Calculated properties

* TiNbWN3 in No. 156, neutral N vacancy (VN) (next to 3 Nb and 3 W), 24-atom supercell: r2SCAN meta-GGA avg. 1NN radial relaxation around the defect (+ outward, − inward) -0.006 Å, largest displacement of a host atom 0.035 Å